Simulation summary

At the hybrid DFT (HSE06) level, the (10-11) surface of Ti2Pd2Sn (R-3m) (3.7 Å film) shows a calculated energy gap of 0.0 eV.